{"formula": "amorphous InGaZnO4 of low density (5.53 g/cm³)", "case": "O atom (bonded to 1 In and 2 Ga at 1.88 to 2.24 Å), defect-free, quenched sample 8", "xc": "HSE06 on r2SCAN geometries", "remark": "such values missed their lab check; a learned potential made the glass", "C_Q(¹⁷O) [MHz]": 3.31}
{"formula": "a-InGaZnO (In:Ga:Zn = 4:2:3)", "case": "O atom (neighbours Zn at 2.04 Å (which has 3 O), Zn at 2.08 Å (4 O), In at 2.19 Å (6 O), In at 2.22 Å (6 O); 2.57 Å from the defect) at an O vacancy holding one H (charge -1; as H on metal; the missing O was bonded to 2 In and 2 Zn; nearest metals Zn at 1.8 Å, Zn at 1.9 Å, In at 2.1 Å, In at 2.5 Å and Zn at 3.6 Å)", "xc": "HSE06 on r2SCAN geometries", "remark": "such values missed their lab check; a learned potential made the glass; it may ionize in a larger cell; metals trap two of the electrons, and in HSE06 such forms are almost never as stable as charge +1; the sign means little, as η is near 1", "C_Q(¹⁷O) [MHz]": 2.04, "quadrupole asymmetry parameter η": 0.91}
{"formula": "Ga2O3 with an amorphous structure", "case": "O atom (bonded to 3 Ga at 1.85 to 2.00 Å) (the higher in coupling of 2 such), sample 3, generated by quenching, no defect introduced", "xc": "LAK on r2SCAN geometries", "remark": "such values missed their lab check; a learned potential made the glass", "C_Q(¹⁷O) [MHz]": 5.68}
{"formula": "amorphous In-Ga-Zn oxide (In:Ga:Zn = 2:1:1)", "case": "O atom (bonded to 3 In and 1 Ga at 1.83 to 2.33 Å), defect-free, quenched sample 4", "xc": "HSE06 on r2SCAN geometries", "remark": "such values missed their lab check; a learned potential made the glass", "C_Q(¹⁷O) [MHz]": -2.58}